When C₁₈H₂₂As₂O₄ (space group P1̄) is calculated with rVV10, the frequency of the lowest Γ-point optical mode (negative values denote imaginary frequencies) is 41.49 cm⁻¹.